Computed values

With r2SCAN, we obtain for YScN2 in R-3m an rms displacement of Y along c at 298 K of 0.059 Å, a root-mean-square displacement of yttrium perpendicular to the c axis at 298 K of 0.053 Å, an rms displacement of Sc along c at 298 K of 0.058 Å, a root-mean-square displacement of scandium perpendicular to the c axis at 298 K of 0.067 Å, an rms displacement of N along c at 298 K of 0.066 Å and a root-mean-square displacement of nitrogen perpendicular to the c axis at 298 K of 0.067 Å.
Calculations on CoGa(BO3)2 in R-3 with r²SCAN+U yield an rms displacement of Co along c at 298 K of 0.050 Å, a root-mean-square displacement of cobalt perpendicular to the c axis at 298 K of 0.045 Å, an rms displacement of Ga along c at 298 K of 0.058 Å, a root-mean-square displacement of gallium perpendicular to the c axis at 298 K of 0.055 Å, an rms displacement of B along c at 298 K of 0.067 Å and a root-mean-square displacement of boron perpendicular to the c axis at 298 K of 0.055 Å.
With r²SCAN+rVV10, we obtain for K3ScP2 in Ibam an rms displacement of P along the a axis at 298 K of 0.126 Å, a square root of the b-axis mean-square displacement of P at 298 K of 0.129 Å and an rms displacement of P along c at 298 K of 0.117 Å.
With r2SCAN, we obtain for Sr3GdRhO6 in R-3c an rms displacement of O along c at 298 K of 0.075 Å and a root-mean-square displacement of oxygen perpendicular to the c axis at 298 K of 0.086 Å.
With r²SCAN+rVV10, we obtain for Ba2MnTeSe2 in Pnma an rms displacement of Ba along the a axis at 298 K of 0.110 Å, a square root of the b-axis mean-square displacement of Ba at 298 K of 0.105 Å, an rms displacement of Ba along c at 298 K of 0.109 Å, an rms displacement of Mn along the a axis at 298 K of 0.108 Å, a square root of the b-axis mean-square displacement of Mn at 298 K of 0.106 Å and an rms displacement of Mn along c at 298 K of 0.112 Å.
With r²SCAN+rVV10, we obtain for inverse perovskite Ba3SiO an rms displacement of O along the a axis at 298 K of 0.112 Å, a square root of the b-axis mean-square displacement of O at 298 K of 0.114 Å and an rms displacement of O along c at 298 K of 0.114 Å.
Calculations on Sr2TaN3 in C2/c with r2SCAN yield an rms displacement of Sr along the a axis at 298 K of 0.105 Å, a square root of the b-axis mean-square displacement of Sr at 298 K of 0.083 Å, an rms displacement of Sr along c at 298 K of 0.087 Å, an rms displacement of Ta along the a axis at 298 K of 0.066 Å, a square root of the b-axis mean-square displacement of Ta at 298 K of 0.067 Å and an rms displacement of Ta along c at 298 K of 0.066 Å.
With r²SCAN+U, we obtain for CoAlO3 in R-3 an rms displacement of Co along c at 298 K of 0.045 Å, a root-mean-square displacement of cobalt perpendicular to the c axis at 298 K of 0.044 Å, an rms displacement of Al along c at 298 K of 0.055 Å, a root-mean-square displacement of aluminum perpendicular to the c axis at 298 K of 0.053 Å, an rms displacement of O along c at 298 K of 0.059 Å and a root-mean-square displacement of oxygen perpendicular to the c axis at 298 K of 0.056 Å.